DFT results

r2SCAN+rVV10 run on slab of Si(110) whose top-layer atoms are each capped with one H, etch step (*Si)(*SiH)2SiCl + HCl(g) → (*SiH)2SiCl2 + *SiH (HCl breaking the Si-Si back bond), 1.25 nm² cell (remark: not checked against measurements) finished: adsorption energy of the pre-reaction complex (negative if exothermic) = -0.17 eV, energy change on forming the product from the separated reactants = -0.46 eV
r2SCAN+rVV10 run on SiHCl₃ on hydroxylated α-cristobalite SiO₂(101) with 4.9 Q3 silanols per nm², coverage 0.61 per nm², intact finished: surface distortion energy = 0.04 eV, E(adsorbate in adsorbed geometry) − E(relaxed free adsorbate) = 0.01 eV, adsorbate-surface interaction energy E_int at the adsorbed geometry = -0.47 eV, non-local dispersion part of the adsorption energy = -0.25 eV, zero-point vibrational energy difference upon adsorption = 0.02 eV, harmonic wavenumber of the highest-frequency adsorbate mode = 2352 1/cm
PBEsol run on isolated Mn adatom at the B-type step (triangular microfacet) on Cu(111) (remark: the same calculation in r2SCAN+rVV10 missed its lab check on metal adatoms) finished: adatom adsorption energy at the lower step edge, referenced to the isolated atom (negative if bound) = -3.641 eV
r2SCAN run on amorphous InGaZnO₄, O atom (bonded to 1 In, 1 Ga and 2 Zn; 2.48 Å from the defect) at an O vacancy holding one H (charge +1; as H on metal; the missing O was bonded to 3 In and 1 Ga; nearest metals Ga at 1.9 Å, In at 2.2 Å, In at 2.4 Å, In at 2.6 Å and Ga at 3.6 Å) (remark: such values missed their lab check; a learned potential made the glass) finished: ¹⁷O C_Q = 2.09 MHz, asymmetry ηQ of the quadrupole coupling tensor = 0.70
RPBE on r2SCAN geometries run on hexagonal Ta₂AlC (P6₃/mmc), Ru diffusion via vacancies, on Al's site, paired with a vacancy of Al (remark: the same calculation in r2SCAN missed its lab check; diffusion in real samples may be far faster) finished: equilibrium-vacancy diffusion activation energy with μ_Al set to bulk Al = 3.67 eV
HSE06 + transition-state theory with a kT/h prefactor run on a regular Si-O bond near the interface of amorphous SiO2 on amorphous InGaZnO4 (model 2), 2.1 Å into the amorphous SiO2 from interface 1, total charge 0, reaction: Si-O + H2 → Si-H + H-O (remark: one path at one site in one model; may include a change elsewhere in the stack; the reactants have a lower arrangement; not checked against measurements) finished: base-10 logarithm of the zero-point-corrected forward rate in s⁻¹ at 125 °C = -19.1, base-10 logarithm of the zero-point-corrected forward rate in s⁻¹ at 400 °C = -5.8
optB88-vdW//rev-vdW-DF2 run on cyclo[C(CHC)CHCHCHCHCH](ads) + O(ads) → cyclo[C(CHC)CHCCHCHCH](ads) + OH(ads) on Ru(101̄1) (remark: not checked against measurements) finished: ΔrE for separately adsorbed species = 0.91 eV
PBE0-D3(BJ) on r2SCAN+rVV10 geometries run on BPSG with an atomic ratio B:P:Si = 3:2:14 (modeled as Si₂₈B₆P₄O₇₅), reaction P-O + H2O → P-OH + H-O of one molecule with one P-O bond, at one 1.56 Å bond picked as typical, with the attacked P bonded to 4 O, and the leaving O to 1 P and 1 Si at an angle of 147° to the bond (remark: the glass is a bond-switching model; the highest of 2 saddles; the H passes by way of another atom; a higher saddle may lie on the way) finished: theoretical gamma-point energy gap of the simulation cell at the TS geometry = 7.00 eV
PBE0-D3(BJ)//ωB97X-D3(BJ) run on gas-phase dissociation Te(NHMe)2 → Te(NHMe) + NHMe (remark: not checked against measurements) finished: energy required to break the bond at T = 0 K = 1.94 eV
rev-vdW-DF2 run on SiH₃SiH₂SiH₂* on Si-terminated C54-TiSi₂(111) precovered by Cl* at 10.3 nm⁻², 1.36 nm² cell (remark: the surface itself rearranges; the layer rearranges into a lower form than its reference; the layer has a lower arrangement that the search missed; may include a further rebuilding of the surface) finished: shortest Si_ads–Si_surf distance = 2.35 Å, d(Si_ads–Ti_surf), shortest = 3.10 Å, d(H_ads–Ti_surf), shortest = 1.92 Å, longest Si-H bond length in the adsorbate = 1.57 Å, Si–Si bond distance in the adsorbate = 2.36 Å
CCSD(T)//ωB97X-D3(BJ) run on the gas-phase dissociative ionization e⁻ + SnClI3 → SnI3⁺ + Cl + 2 e⁻ (remark: not checked against measurements) finished: thermochemical onset at 0 K = 11.04 eV
PBEsol ΔSCF on r2SCAN+rVV10 geometries run on bare RuAl(110) surface, Cl atom (in Cl4Ta; bonded to Ta, and to Ru of the surface) of reacted TaCl5 (split into Cl4Ta (on Al and Ru) and Cl (on Al and Ru)), coverage 1.00 per nm² (remark: not checked against measurements; other products may be lower) finished: ΔEB(Cl 2p3/2) vs. the mean for inequivalent Ta-bound Cl in TaCl₅(g) after adding the work function Φ of the adsorbate-free surface = -2.27 eV